First-principles data

Calculations on B19 WIr (Pmma) with r2SCAN yield a ρ of 20.99 g/cm³, a cohesive energy of 7.85 eV/atom and an electronic DOS g(E_F) of 0.59 per eV per atom.